Relaxed structures from a DFT study of these cases:
- the etch step (*Ge)GeF3 + Br2(g) → *GeBr + GeBrF3(g) (Br2 breaking the last Ge-Ge back bond; once the site has reacted with 2 F2) on Ge(110), with one F on each top Ge atom
- the etch step Br2(g) → Br (on a further Ge) + Br (on the site's own Ge), with the surface's Ge-F and Ge-Ge parted, and Ge-F formed (the first reaction of Br2 near the Ge-Ge back bond of (*Ge)GeF3; once the site has reacted with 2 F2) on Ge(110), with one F on each top Ge atom

They can include metastable forms and reference structures, such as a clean host or a free molecule. Learned potentials proposed many of the starting structures, and made any amorphous part.

A slab (F12Ge60H12), relaxed in r2SCAN+rVV10 with the first 24 atoms held:
84
Lattice="11.9997 0 0 0 11.3135 0 0 0 22.5" pbc="T T F"
H 2 0.518 6
H 6 0.518 6
H 10 0.518 6
H 0 3.724 6
H 4 3.724 6
H 8 3.724 6
H 2 6.175 6
H 6 6.175 6
H 10 6.175 6
H 0 9.381 6
H 4 9.381 6
H 8 9.381 6
Ge 2 1.414 7.253
Ge 6 1.414 7.253
Ge 10 1.414 7.253
Ge 0 2.828 7.253
Ge 4 2.828 7.253
Ge 8 2.828 7.253
Ge 2 7.071 7.253
Ge 6 7.071 7.253
Ge 10 7.071 7.253
Ge 0 8.485 7.253
Ge 4 8.485 7.253
Ge 8 8.485 7.253
Ge 0 4.244 9.232
Ge 4 4.244 9.233
Ge 8 4.244 9.233
Ge 2 5.655 9.232
Ge 6 5.655 9.232
Ge 9.999 5.656 9.232
Ge 0 9.9 9.233
Ge 3.999 9.901 9.233
Ge 7.999 9.9 9.233
Ge 2 11.312 9.232
Ge 5.999 11.312 9.232
Ge 9.999 11.312 9.232
Ge 2 1.414 11.223
Ge 5.999 1.414 11.222
Ge 9.999 1.414 11.224
Ge -0.001 2.828 11.223
Ge 4 2.828 11.224
Ge 7.999 2.828 11.225
Ge 2 7.07 11.224
Ge 5.999 7.071 11.223
Ge 9.999 7.071 11.224
Ge 0 8.484 11.225
Ge 3.999 8.485 11.224
Ge 7.999 8.485 11.224
Ge 1.999 0.002 13.22
Ge 5.999 0.003 13.22
Ge 9.999 0.001 13.221
Ge -0.001 4.239 13.221
Ge 4 4.24 13.222
Ge 7.999 4.24 13.223
Ge 1.999 5.657 13.221
Ge 6 5.659 13.221
Ge 10 5.658 13.22
Ge -0.001 9.897 13.222
Ge 3.999 9.898 13.222
Ge 7.998 9.897 13.222
Ge 1.999 1.431 15.212
Ge 5.999 1.432 15.213
Ge 10 1.431 15.214
Ge 0 2.809 15.213
Ge 3.999 2.809 15.215
Ge 8 2.808 15.216
Ge 1.999 7.089 15.213
Ge 6 7.088 15.215
Ge 9.999 7.089 15.212
Ge -0.001 8.466 15.215
Ge 3.999 8.465 15.214
Ge 7.999 8.466 15.215
F 1.997 0.358 16.574
F 5.999 0.357 16.574
F 10.003 0.361 16.579
F 0.001 3.88 16.577
F 3.997 3.878 16.58
F 7.999 3.876 16.582
F 2.002 6.02 16.578
F 6.001 6.013 16.576
F 9.998 6.018 16.576
F 3.996 9.532 16.58
F 8.003 9.535 16.58
F 11.996 9.534 16.58

A slab (F14Ge60H12), relaxed in r2SCAN+rVV10 with the first 24 atoms held:
86
Lattice="11.9997 0 0 0 11.3135 0 0 0 22.5" pbc="T T F"
H 2 0.518 6
H 6 0.518 6
H 10 0.518 6
H 0 3.724 6
H 4 3.724 6
H 8 3.724 6
H 2 6.175 6
H 6 6.175 6
H 10 6.175 6
H 0 9.381 6
H 4 9.381 6
H 8 9.381 6
Ge 2 1.414 7.253
Ge 6 1.414 7.253
Ge 10 1.414 7.253
Ge 0 2.828 7.253
Ge 4 2.828 7.253
Ge 8 2.828 7.253
Ge 2 7.071 7.253
Ge 6 7.071 7.253
Ge 10 7.071 7.253
Ge 0 8.485 7.253
Ge 4 8.485 7.253
Ge 8 8.485 7.253
Ge 9.996 0.005 9.234
Ge 0.004 4.237 9.234
Ge 7.998 4.248 9.233
Ge 4 4.253 9.224
Ge 10.006 5.649 9.223
Ge 1.994 5.661 9.247
Ge 6.002 5.661 9.235
Ge 3.997 9.894 9.235
Ge 8.006 9.895 9.247
Ge 11.993 9.906 9.224
Ge 2.001 11.308 9.233
Ge 5.999 11.303 9.222
Ge 2.006 1.413 11.224
Ge 6.002 1.413 11.198
Ge 9.99 1.423 11.226
Ge 0.008 2.82 11.226
Ge 3.997 2.829 11.202
Ge 7.992 2.83 11.225
Ge 10.01 7.05 11.215
Ge 1.976 7.082 11.248
Ge 6.009 7.084 11.222
Ge 3.988 8.472 11.224
Ge 8.024 8.472 11.246
Ge 11.989 8.505 11.216
Ge 3.996 4.317 13.129
Ge 6.007 11.237 13.122
Ge 2.027 0.016 13.232
Ge 9.97 0.032 13.231
Ge 0.028 4.21 13.232
Ge 7.971 4.228 13.232
Ge 10.017 5.593 13.182
Ge 6.01 5.689 13.224
Ge 3.99 9.87 13.226
Ge 11.982 9.963 13.183
Ge 1.975 5.705 13.281
Ge 8.025 9.848 13.278
Ge 10.045 7.023 15.135
Ge 11.952 8.533 15.137
Ge 9.978 1.458 15.233
Ge 0.013 2.783 15.234
Ge 5.993 7.086 15.244
Ge 4.006 8.469 15.244
Ge 6.322 1.018 15.268
Ge 2.031 1.396 15.27
Ge 7.962 2.847 15.271
Ge 3.673 3.222 15.278
Ge 1.942 7.188 15.292
Ge 8.055 8.369 15.291
F 4.792 0.859 16.092
F 5.192 3.37 16.121
F 2.803 4.478 16.104
F 7.187 11.08 16.107
F 10.118 5.952 16.497
F 11.873 9.603 16.5
F 2.027 0.33 16.626
F 9.997 0.402 16.605
F 11.995 3.84 16.605
F 7.964 3.906 16.631
F 5.901 6.025 16.611
F 4.096 9.52 16.619
F 1.677 6.545 16.875
F 8.326 9.018 16.871

A slab (F16Ge60H12), relaxed in r2SCAN+rVV10 with the first 24 atoms held:
88
Lattice="11.9997 0 0 0 11.3135 0 0 0 22.5" pbc="T T F"
H 2 0.518 6
H 6 0.518 6
H 10 0.518 6
H 0 3.724 6
H 4 3.724 6
H 8 3.724 6
H 2 6.175 6
H 6 6.175 6
H 10 6.175 6
H 0 9.381 6
H 4 9.381 6
H 8 9.381 6
Ge 2 1.414 7.253
Ge 6 1.414 7.253
Ge 10 1.414 7.253
Ge 0 2.828 7.253
Ge 4 2.828 7.253
Ge 8 2.828 7.253
Ge 2 7.071 7.253
Ge 6 7.071 7.253
Ge 10 7.071 7.253
Ge 0 8.485 7.253
Ge 4 8.485 7.253
Ge 8 8.485 7.253
Ge 2.005 0.008 9.236
Ge 9.986 0.016 9.239
Ge 4.011 4.241 9.233
Ge 8.001 4.229 9.249
Ge 11.993 4.224 9.231
Ge 1.989 5.63 9.201
Ge 6.01 5.649 9.231
Ge 10.006 5.648 9.241
Ge 4.004 9.914 9.219
Ge 8 9.908 9.232
Ge 11.988 9.929 9.212
Ge 6.001 0.018 9.268
Ge 1.954 7.099 11.125
Ge 3.985 8.436 11.15
Ge 2.02 1.423 11.235
Ge 11.996 2.804 11.221
Ge 6.018 7.08 11.207
Ge 10.028 7.057 11.242
Ge 8.035 8.461 11.196
Ge 11.985 8.529 11.191
Ge 5.993 1.429 11.3
Ge 9.989 1.408 11.254
Ge 7.998 2.838 11.274
Ge 3.999 2.861 11.253
Ge 3.947 4.427 13.137
Ge 1.905 5.71 13.094
Ge 5.989 11.103 13.149
Ge 11.984 4.222 13.194
Ge 7.952 4.296 13.238
Ge 3.966 9.752 13.174
Ge 8.059 9.798 13.227
Ge 0.038 9.944 13.188
Ge 2.071 11.303 13.218
Ge 10.009 5.652 13.26
Ge 5.993 5.76 13.256
Ge 9.994 11.31 13.258
F 5.607 2.429 14.708
Ge 3.941 3.054 15.134
Ge 1.961 7.034 15.112
Ge 2.099 1.427 15.215
Ge 0.085 2.792 15.177
Ge 3.941 8.388 15.225
Ge 0.053 8.523 15.154
Ge 10.07 1.403 15.279
Ge 6.036 7.146 15.316
Ge 10.118 7.101 15.257
Ge 8.11 8.425 15.277
Ge 8.408 3.205 15.398
Ge 5.963 0.289 15.521
F 9.556 4.436 15.913
F 7.468 0.829 16.169
F 5.984 9.968 16.152
F 1.985 5.838 16.374
F 3.477 9.49 16.486
F 0.119 9.601 16.506
F 4.746 0.932 16.558
F 7.235 3.421 16.624
F 0.186 3.775 16.599
F 4.251 3.881 16.592
F 6.084 6.023 16.632
F 8.472 9.479 16.604
F 10.198 0.405 16.677
F 2.002 0.513 16.671
F 10.402 6.534 16.87

A slab (BrF13Ge59H12), relaxed in r2SCAN+rVV10 with the first 24 atoms held:
85
Lattice="11.9997 0 0 0 11.3135 0 0 0 22.5" pbc="T T F"
H 2 0.518 6
H 6 0.518 6
H 10 0.518 6
H 0 3.724 6
H 4 3.724 6
H 8 3.724 6
H 2 6.175 6
H 6 6.175 6
H 10 6.175 6
H 0 9.381 6
H 4 9.381 6
H 8 9.381 6
Ge 2 1.414 7.253
Ge 6 1.414 7.253
Ge 10 1.414 7.253
Ge 0 2.828 7.253
Ge 4 2.828 7.253
Ge 8 2.828 7.253
Ge 2 7.071 7.253
Ge 6 7.071 7.253
Ge 10 7.071 7.253
Ge 0 8.485 7.253
Ge 4 8.485 7.253
Ge 8 8.485 7.253
Ge 1.995 0.013 9.236
Ge 10.004 0.012 9.236
Ge 0 4.232 9.248
Ge 3.996 4.246 9.233
Ge 8.004 4.246 9.233
Ge 6 5.641 9.209
Ge 1.991 5.651 9.242
Ge 10.009 5.651 9.243
Ge 0 9.908 9.215
Ge 3.988 9.903 9.229
Ge 8.011 9.903 9.229
Ge 5.999 11.307 9.23
Ge 1.999 1.447 11.221
Ge 5.999 1.441 11.204
Ge 9.999 1.446 11.221
Ge 8.002 2.85 11.24
Ge 3.996 2.85 11.24
Ge 6 7.076 11.168
Ge 3.972 8.439 11.183
Ge 8.027 8.439 11.183
Ge 0 8.479 11.181
Ge -0.001 2.868 11.291
Ge 1.97 7.034 11.263
Ge 10.029 7.034 11.263
Ge -0.001 9.963 13.102
Ge 5.999 11.167 13.054
Ge 4.024 4.292 13.218
Ge 7.975 4.292 13.218
Ge 6 5.699 13.166
Ge 3.975 9.825 13.175
Ge 8.023 9.825 13.176
Ge 2.034 11.31 13.174
Ge 9.964 11.31 13.174
Ge 1.986 5.68 13.335
Ge 10.013 5.68 13.335
Ge -0.001 4.21 13.368
Br 5.999 1.032 15.093
Ge -0.001 8.643 15.111
Ge 2.041 1.299 15.236
Ge 9.957 1.297 15.237
Ge 5.999 7.08 15.16
Ge 4.027 8.482 15.229
Ge 7.972 8.482 15.229
Ge -0.001 2.65 15.331
Ge 3.632 3.136 15.349
Ge 8.367 3.136 15.347
Ge 1.949 7.228 15.301
Ge 10.05 7.228 15.302
F 2.459 4.349 15.868
F 9.543 4.346 15.866
F -0.001 9.833 16.383
F 5.999 5.922 16.459
F 4.239 9.592 16.545
F 7.758 9.591 16.545
F 2.221 0.202 16.559
F 9.775 0.2 16.56
F 4.697 3.235 16.683
F 7.301 3.238 16.68
F 0.001 3.531 16.816
F 1.746 6.561 16.883
F 10.251 6.56 16.882

A slab (BrF13Ge59H12), relaxed in r2SCAN+rVV10 with the first 24 atoms held:
85
Lattice="11.9997 0 0 0 11.3135 0 0 0 22.5" pbc="T T F"
H 2 0.518 6
H 6 0.518 6
H 10 0.518 6
H 0 3.724 6
H 4 3.724 6
H 8 3.724 6
H 2 6.175 6
H 6 6.175 6
H 10 6.175 6
H 0 9.381 6
H 4 9.381 6
H 8 9.381 6
Ge 2 1.414 7.253
Ge 6 1.414 7.253
Ge 10 1.414 7.253
Ge 0 2.828 7.253
Ge 4 2.828 7.253
Ge 8 2.828 7.253
Ge 2 7.071 7.253
Ge 6 7.071 7.253
Ge 10 7.071 7.253
Ge 0 8.485 7.253
Ge 4 8.485 7.253
Ge 8 8.485 7.253
Ge 2.001 0.007 9.232
Ge 9.985 0.02 9.231
Ge -0.001 4.224 9.235
Ge 4.012 4.238 9.225
Ge 8.001 4.226 9.249
Ge 1.994 5.63 9.202
Ge 6.01 5.646 9.219
Ge 10.008 5.639 9.239
Ge 4.003 9.915 9.226
Ge 8 9.911 9.232
Ge 11.981 9.933 9.203
Ge 5.998 0.028 9.295
Ge 1.945 7.108 11.122
Ge 2.019 1.431 11.221
Ge 9.993 1.421 11.235
Ge -0.001 2.821 11.242
Ge 3.995 2.871 11.245
Ge 6.019 7.094 11.172
Ge 3.984 8.447 11.171
Ge 8.052 8.444 11.182
Ge 11.976 8.521 11.169
Ge 7.993 2.836 11.273
Ge 10.034 7.027 11.252
Ge 5.99 1.428 11.359
Ge 3.878 4.486 13.082
Ge 1.852 5.766 13.122
Ge 7.931 4.286 13.238
Ge 5.971 5.74 13.179
Ge 3.991 9.776 13.202
Ge 8.089 9.793 13.201
Ge 0.053 9.928 13.16
Ge 6.036 11.087 13.241
Ge 2.076 11.297 13.191
Ge 10.02 11.293 13.206
Ge 11.976 4.2 13.263
Ge 9.992 5.641 13.303
F 5.621 2.594 14.343
Ge 4.016 3.045 14.995
Ge 10.027 1.344 15.238
Ge 2.19 1.397 15.19
Ge 0.097 2.711 15.247
Ge 1.98 7.082 15.16
Ge 6.057 7.095 15.213
Ge 4.007 8.39 15.248
Ge 0.051 8.549 15.157
Ge 10.107 7.124 15.292
Ge 8.078 8.431 15.26
Ge 8.305 3.102 15.359
Br 6.09 0.121 15.577
F 9.339 4.35 16.03
F 1.97 5.853 16.393
F 4.381 3.736 16.517
F 6.164 5.926 16.494
F 0.126 9.709 16.45
F 9.958 0.267 16.589
F 2.331 0.416 16.605
F 7.132 2.983 16.598
F 0.134 3.704 16.663
F 3.878 9.371 16.672
F 8.127 9.388 16.705
F 10.397 6.459 16.863

A slab (F16Ge60H12), relaxed in r2SCAN+rVV10 with the first 24 atoms held:
88
Lattice="11.9997 0 0 0 11.3135 0 0 0 27.5" pbc="T T F"
H 2 0.518 6
H 6 0.518 6
H 10 0.518 6
H 0 3.724 6
H 4 3.724 6
H 8 3.724 6
H 2 6.175 6
H 6 6.175 6
H 10 6.175 6
H 0 9.381 6
H 4 9.381 6
H 8 9.381 6
Ge 2 1.414 7.253
Ge 6 1.414 7.253
Ge 10 1.414 7.253
Ge 0 2.828 7.253
Ge 4 2.828 7.253
Ge 8 2.828 7.253
Ge 2 7.071 7.253
Ge 6 7.071 7.253
Ge 10 7.071 7.253
Ge 0 8.485 7.253
Ge 4 8.485 7.253
Ge 8 8.485 7.253
Ge 2.005 0.008 9.236
Ge 9.986 0.016 9.239
Ge 4.011 4.241 9.233
Ge 8.001 4.229 9.249
Ge 11.993 4.224 9.231
Ge 1.989 5.63 9.201
Ge 6.01 5.649 9.231
Ge 10.006 5.648 9.241
Ge 4.004 9.914 9.219
Ge 8 9.907 9.232
Ge 11.988 9.929 9.212
Ge 6.001 0.018 9.268
Ge 1.954 7.099 11.125
Ge 3.985 8.436 11.15
Ge 2.02 1.423 11.235
Ge 11.996 2.804 11.221
Ge 6.018 7.08 11.207
Ge 10.028 7.057 11.242
Ge 8.035 8.461 11.196
Ge 11.985 8.529 11.191
Ge 5.993 1.429 11.3
Ge 9.989 1.408 11.254
Ge 7.998 2.838 11.274
Ge 3.999 2.861 11.253
Ge 3.947 4.427 13.137
Ge 1.905 5.71 13.094
Ge 5.989 11.103 13.149
Ge 11.984 4.222 13.194
Ge 7.952 4.295 13.238
Ge 3.966 9.752 13.173
Ge 8.059 9.798 13.227
Ge 0.038 9.944 13.188
Ge 2.071 11.303 13.218
Ge 10.009 5.652 13.26
Ge 5.993 5.76 13.256
Ge 9.994 11.31 13.258
F 5.607 2.429 14.708
Ge 3.941 3.054 15.134
Ge 1.961 7.034 15.112
Ge 2.099 1.427 15.215
Ge 0.085 2.792 15.177
Ge 3.941 8.388 15.225
Ge 0.053 8.523 15.154
Ge 10.07 1.402 15.279
Ge 6.036 7.146 15.316
Ge 10.118 7.101 15.257
Ge 8.11 8.425 15.276
Ge 8.408 3.205 15.398
Ge 5.963 0.289 15.521
F 9.556 4.436 15.913
F 7.468 0.829 16.169
F 5.984 9.968 16.152
F 1.985 5.838 16.374
F 3.477 9.489 16.486
F 0.119 9.601 16.506
F 4.746 0.932 16.558
F 7.235 3.421 16.624
F 0.186 3.775 16.599
F 4.251 3.881 16.592
F 6.084 6.023 16.632
F 8.472 9.479 16.604
F 10.198 0.405 16.677
F 2.002 0.513 16.671
F 10.402 6.534 16.87

A slab (Br2F16Ge60H12), relaxed in r2SCAN+rVV10 with the first 24 atoms held:
90
Lattice="11.9997 0 0 0 11.3135 0 0 0 27.5" pbc="T T F"
H 2 0.518 6
H 6 0.518 6
H 10 0.518 6
H 0 3.724 6
H 4 3.724 6
H 8 3.724 6
H 2 6.175 6
H 6 6.175 6
H 10 6.175 6
H 0 9.381 6
H 4 9.381 6
H 8 9.381 6
Ge 2 1.414 7.253
Ge 6 1.414 7.253
Ge 10 1.414 7.253
Ge 0 2.828 7.253
Ge 4 2.828 7.253
Ge 8 2.828 7.253
Ge 2 7.071 7.253
Ge 6 7.071 7.253
Ge 10 7.071 7.253
Ge 0 8.485 7.253
Ge 4 8.485 7.253
Ge 8 8.485 7.253
Ge 2.003 0.008 9.237
Ge 9.987 0.017 9.239
Ge 4.008 4.241 9.234
Ge 11.993 4.222 9.234
Ge 1.988 5.63 9.201
Ge 6.011 5.646 9.224
Ge 10.005 5.649 9.244
Ge 4.002 9.914 9.222
Ge 8.002 9.908 9.234
Ge 11.987 9.927 9.214
Ge 6.001 0.016 9.263
Ge 8.003 4.228 9.252
Ge 1.956 7.096 11.128
Ge 2.019 1.42 11.238
Ge 11.996 2.805 11.229
Ge 6.019 7.081 11.188
Ge 10.026 7.054 11.248
Ge 3.985 8.435 11.155
Ge 8.035 8.463 11.202
Ge 11.985 8.523 11.193
Ge 5.993 1.435 11.285
Ge 9.989 1.407 11.255
Ge 8.001 2.841 11.284
Ge 3.996 2.862 11.256
Ge 3.956 4.431 13.142
Ge 1.909 5.709 13.1
Ge 5.983 11.114 13.126
Ge 11.983 4.224 13.205
Ge 5.996 5.772 13.234
Ge 3.972 9.739 13.189
Ge 8.05 9.8 13.238
Ge 0.036 9.938 13.19
Ge 2.074 11.289 13.215
Ge 7.946 4.297 13.254
Ge 10.005 5.654 13.275
Ge 9.993 11.302 13.252
F 5.623 2.46 14.777
Ge 3.933 3.063 15.146
Ge 1.963 7.033 15.12
Ge 2.107 1.416 15.207
Ge 0.093 2.781 15.181
Ge 0.054 8.521 15.161
Ge 10.078 1.392 15.271
Ge 6.041 7.127 15.306
Ge 10.109 7.111 15.271
Ge 3.952 8.375 15.255
Ge 8.096 8.431 15.299
Ge 8.423 3.198 15.414
Ge 5.96 0.319 15.485
F 9.585 4.425 15.911
F 5.976 9.959 16.027
F 7.473 0.799 16.156
F 1.966 5.835 16.383
F 6.126 5.811 16.453
F 3.496 9.466 16.527
F 0.133 9.598 16.515
F 4.752 0.9 16.566
F 0.2 3.742 16.617
F 4.182 3.854 16.637
F 8.436 9.467 16.645
F 10.2 0.385 16.664
F 2.015 0.507 16.668
F 7.311 3.362 16.704
F 10.375 6.541 16.887
Br 5.884 7.791 18.497
Br 5.728 9.918 19.322

A slab (Br2F16Ge60H12), relaxed in r2SCAN+rVV10 with the first 24 atoms held:
90
Lattice="11.9997 0 0 0 11.3135 0 0 0 27.5" pbc="T T F"
H 2 0.518 6
H 6 0.518 6
H 10 0.518 6
H 0 3.724 6
H 4 3.724 6
H 8 3.724 6
H 2 6.175 6
H 6 6.175 6
H 10 6.175 6
H 0 9.381 6
H 4 9.381 6
H 8 9.381 6
Ge 2 1.414 7.253
Ge 6 1.414 7.253
Ge 10 1.414 7.253
Ge 0 2.828 7.253
Ge 4 2.828 7.253
Ge 8 2.828 7.253
Ge 2 7.071 7.253
Ge 6 7.071 7.253
Ge 10 7.071 7.253
Ge 0 8.485 7.253
Ge 4 8.485 7.253
Ge 8 8.485 7.253
Ge 2.004 0.006 9.238
Ge 9.985 0.009 9.226
Ge 4.011 4.242 9.233
Ge 8 4.233 9.248
Ge 11.994 4.227 9.231
Ge 1.989 5.631 9.199
Ge 6.011 5.652 9.232
Ge 10.005 5.651 9.243
Ge 4.004 9.911 9.221
Ge 7.999 9.903 9.239
Ge 11.989 9.926 9.216
Ge 6.002 0.015 9.267
Ge 1.953 7.096 11.126
Ge 2.017 1.422 11.238
Ge 9.987 1.412 11.222
Ge 11.993 2.806 11.221
Ge 3.999 2.855 11.249
Ge 6.022 7.078 11.211
Ge 10.028 7.059 11.247
Ge 3.986 8.432 11.152
Ge 8.036 8.467 11.217
Ge 11.987 8.529 11.202
Ge 5.996 1.43 11.294
Ge 8 2.842 11.271
Ge 3.949 4.418 13.131
Ge 1.904 5.694 13.086
Ge 5.988 11.109 13.145
Ge 9.998 0.021 13.22
Ge 11.973 4.217 13.204
Ge 3.967 9.754 13.172
Ge 0.029 9.95 13.201
Ge 2.068 11.3 13.221
Ge 7.959 4.28 13.25
Ge 5.996 5.744 13.253
Ge 10.004 5.661 13.271
Ge 8.067 9.816 13.25
F 5.616 2.446 14.743
Ge 3.941 3.062 15.139
Ge 1.962 7.026 15.092
Ge 2.109 1.424 15.223
Ge 0.09 2.781 15.189
Ge 3.939 8.383 15.215
Ge 0.062 8.522 15.171
Ge 10.085 1.373 15.267
Ge 6.032 7.137 15.302
Ge 10.113 7.115 15.272
Ge 8.097 8.429 15.305
Ge 8.435 3.179 15.415
Ge 5.952 0.304 15.515
F 9.612 4.425 15.839
F 5.973 9.977 16.133
F 7.463 0.832 16.165
F 10.201 0.11 16.439
F 1.985 5.838 16.365
F 3.476 9.477 16.485
F 4.747 0.933 16.575
F 7.281 3.451 16.648
F 0.194 3.774 16.616
F 4.233 3.89 16.602
F 6.073 6.024 16.628
F 0.217 9.533 16.565
F 2.003 0.52 16.686
F 8.389 9.38 16.722
F 10.377 6.518 16.88
Br 10.187 2.639 18.416
Br 8.771 1.13 19.393

A slab (Br2F16Ge60H12), relaxed in r2SCAN+rVV10 with the first 24 atoms held:
90
Lattice="11.9997 0 0 0 11.3135 0 0 0 27.5" pbc="T T F"
H 2 0.518 6
H 6 0.518 6
H 10 0.518 6
H 0 3.724 6
H 4 3.724 6
H 8 3.724 6
H 2 6.175 6
H 6 6.175 6
H 10 6.175 6
H 0 9.381 6
H 4 9.381 6
H 8 9.381 6
Ge 2 1.414 7.253
Ge 6 1.414 7.253
Ge 10 1.414 7.253
Ge 0 2.828 7.253
Ge 4 2.828 7.253
Ge 8 2.828 7.253
Ge 2 7.071 7.253
Ge 6 7.071 7.253
Ge 10 7.071 7.253
Ge 0 8.485 7.253
Ge 4 8.485 7.253
Ge 8 8.485 7.253
Ge 2.003 0.01 9.238
Ge 9.987 0.018 9.239
Ge 4.009 4.239 9.236
Ge 11.992 4.222 9.232
Ge 1.988 5.628 9.201
Ge 6.012 5.643 9.218
Ge 10.005 5.648 9.244
Ge 4.001 9.917 9.216
Ge 8.003 9.91 9.233
Ge 11.987 9.929 9.214
Ge 6.002 0.018 9.267
Ge 8.003 4.225 9.255
Ge 1.955 7.095 11.126
Ge 3.986 8.433 11.139
Ge 2.022 1.42 11.242
Ge 11.997 2.801 11.224
Ge 6.021 7.085 11.172
Ge 10.025 7.055 11.248
Ge 8.035 8.467 11.199
Ge 11.985 8.524 11.192
Ge 5.992 1.431 11.296
Ge 9.987 1.408 11.256
Ge 7.998 2.843 11.291
Ge 3.999 2.864 11.263
Ge 3.966 4.441 13.145
Ge 1.911 5.706 13.097
Ge 5.979 11.1 13.138
Ge 11.985 4.223 13.195
Ge 5.997 5.8 13.224
Ge 3.97 9.73 13.173
Ge 8.053 9.799 13.24
Ge 0.036 9.94 13.189
Ge 2.077 11.287 13.22
Ge 7.937 4.307 13.258
Ge 10.006 5.649 13.27
Ge 9.994 11.307 13.258
F 5.627 2.45 14.764
Ge 3.946 3.069 15.149
Ge 1.959 7.028 15.117
Ge 2.116 1.424 15.208
Ge 0.099 2.785 15.17
Ge 3.943 8.372 15.234
Ge 0.054 8.523 15.158
Ge 10.077 1.408 15.27
Ge 6.043 7.135 15.315
Ge 10.119 7.1 15.269
Ge 8.109 8.423 15.295
Ge 8.415 3.208 15.42
Ge 5.954 0.312 15.502
F 9.557 4.447 15.928
F 7.491 0.797 16.117
F 5.982 9.981 16.134
F 1.982 5.836 16.385
F 6.152 5.756 16.367
F 3.469 9.525 16.449
F 0.133 9.603 16.51
F 4.773 0.932 16.592
F 0.198 3.762 16.598
F 4.193 3.844 16.648
F 8.465 9.472 16.63
F 10.203 0.41 16.67
F 2.015 0.538 16.683
F 7.306 3.333 16.717
F 10.401 6.543 16.888
Br 5.819 8.178 18.425
Br 5.648 6.227 19.607
